compound  case  method  remark  result
reaction NH3* + O* → NH2* + OH* on the Co/Si-terminated CoSi2(110) surface  -  rev-vdW-DF2  not checked against measurements  ΔE_rxn (species adsorbed separately) 0.28 eV
reaction of MoCl5 with H2O2 to form Mo(OOH)Cl4 and HCl in the gas phase  -  PW6B95-D3(BJ)//ωB97X-D3(BJ)  the same calculation in ωB97M-V missed its lab check on activation energies  ΔH‡ (298 K, doublet path, vs. separated reactants) 19.7 kJ mol⁻¹
low-density a-InGaZnO4 (ρ = 5.53 g/cm³)  Ga atom (bonded to 4 O; 3.72 Å from the defect) at interstitial H (charge +1; as a hydroxyl; nearest metals Zn at 2.5 Å, Zn at 2.5 Å, In at 2.8 Å, Zn at 3.4 Å and In at 3.5 Å)  LAK on r²SCAN geometries  such values missed their lab check; a learned potential made the glass  nuclear quadrupole coupling constant C_Q of ⁷¹Ga 19.8 MHz
two-monolayer pseudomorphic Ta film on Mo(110)  -  DFT-PBEsol  the added element's arrangement is assumed  vacuum work function 5.06 eV
ZrCl4/GaAs(110), clean surface  0.74 intact molecules per nm²  RPBE-D3//r²SCAN+rVV10  the same calculation in r2SCAN+rVV10 missed its lab check  electronic adsorption energy ΔE_ads, exothermic negative -0.87 eV
Ni(PF3)3 adsorbed on the (010) surface of NiSi with mixed Ni/Si termination (lattice parameters b < a < c)  -  RPBE//rev-vdW-DF2  the same calculation in rev-vdW-DF2 missed its lab check; the surface itself rearranges  formation energy relative to Ni(s), HF(g), PH3(g) and H2(g) -4.85 eV
I–Ta pair (neutral atoms, isolated)  lowest state identified, atoms colliding head-on, vs. initial relative kinetic energy  scalar-relativistic Hartree-Fock  not checked against measurements  minimum approach distance at an energy of 1000 eV 0.749 Å; minimum approach distance at an energy of 3000 eV 0.551 Å
a-Al2O3 with an OH site density of 7.2 sites/nm²  reaction O-H* + MoCl5 → O-MoCl4* + HCl at a full inhibitor layer of butyl(dimethylamino)dimethylsilane (bound by SiMe2(nBu)(NMe2) + H* → SiC6H15* + C2H7N; 2.7 per nm²), 1.11 nm² slab cell, gas phase at 10 Pa  transition-state theory on HSE06-D3(BJ)//r²SCAN+rVV10  not checked against measurements; a higher saddle may lie on the way; from a constrained structure, not a true saddle; one patch of a glass that a learned potential made; the slab has a lower form; with estimated vibrations  log k (base 10, k in s⁻¹) for the surface reaction from the adsorbed state at 400 °C -13.4
Ni(001)/Pca2_1-Hf0.5Zr0.5O2(001)/Ni(001) junction in short circuit  monodomain ordered-alloy ferroelectric 8 cation layers thick, fcc Ni constrained to its in-plane lattice, abrupt interfaces, polarization with respect to Fm-3m fluorite  RPBE on r²SCAN+rVV10 geometries  the same calculation in HSE06 missed its lab check  electron Schottky barrier height with polarization pointing away from the interface 1.87 eV; electron barrier Φ_e at the interface with positive bound polarization charge 2.04 eV; E_F − E_V at the interface that the polarisation points away from 2.28 eV; hole barrier height for polarization directed toward the interface 2.11 eV
GaN  nitrogen self-interstitial next to substitutional boron on the gallium site (N_{i}–B_{Ga}), charge +1, spin 1, about Cs symmetry, nucleus: N with 1 N at 1.27 Å and 2 Ga at 1.96 Å, part of the defect, 1.27 Å from the atom with the most spin  PBEsol on HSE06 geometries  -  isotropic hyperfine parameter A_iso of ¹⁴N 6.78 MHz; b(¹⁴N) in A∥ = a + 2b 10.4 MHz; C_Q(¹⁴N) 0.93 MHz; atomic spin population (Voronoi partitioning) 0.695 electrons
cation-codoped polar orthorhombic Hf0.5Zr0.5O2 containing Al (12.5% of cation sites) and Ta (12.5% of cation sites)  0 GPa, Hf12Zr12Al4Ta4O64 quasirandom supercell, single configuration, single domain, 1-axis on the long axis, 3-axis on the polarization vector as defined from cubic fluorite  DFT-r2SCAN  not checked against measurements; the polar phase is strongly distorted; uncertain, as one strain is very soft; functionals disagree widely  piezoelectric charge constant d33 -22.8 pm/V
gaseous CoMe2  name: dimethylcobalt  r²SCAN-D4//ωB97X-D3(BJ)  not checked against measurements; not a one-electron transition, so may not be a spectrum's first strong band  vertical ionization energy 8.40 eV
gaseous CH3CH2CH2CHSH  -  ωB97M-V//ωB97X-D3(BJ)  not checked against measurements  adiabatic IP 6.65 eV
the reaction H2O* + I* → HI* + OH* on Si-terminated NbSi2(10-12)  -  rev-vdW-DF2  this method missed its lab check  transition-state energy relative to the separately adsorbed reactants 0.72 eV
first transition state of Ge-Si bond breaking in the wet etching of SiGe by aqueous HF2⁻ (cluster model Ge(OH)3-SiH3)  3 further explicit waters, etchant at 1 mol/L, associative path; at this point: Ge-F forms  ωB97M-V/SMD//B3LYP-D4  -  bond order (Wiberg) of the Ge–Si linkage to the departing fragment 0.92; IAO charge on the central Ge atom 1.30 e; charge of the departing Si atom in the intrinsic atomic orbital basis 0.45 e; Ge-F Wiberg bond order (forming bond) 0.14
amorphous In-Ga-Zn oxide (In:Ga:Zn = 1:3:2)  O atom (of a hydroxyl; neighbours Zn at 2.07 Å (which has 4 O), In at 2.12 Å (5 O); H at 0.974 Å; 0.97 Å from the defect) at interstitial H (charge +1; as a hydroxyl; nearest metals Zn at 2.4 Å, Zn at 2.5 Å, In at 2.6 Å, Ga at 2.6 Å and In at 2.7 Å)  HSE06 ΔSCF on r²SCAN geometries  a learned potential made the glass; without the cell's charged background, about 0.2 eV higher per unit of positive charge  O 1s XPS binding energy shift vs. the mean over O atoms in the defect-free film 0.86 eV